First-principles data

Y4Al3Zn3 (space group Amm2) / HSE (remark: doubtful: it includes the strain energy of another functional's geometry) / E_mix (ref. Y2Al3 and Y2Zn3, both Cmcm) -18.87 meV/atom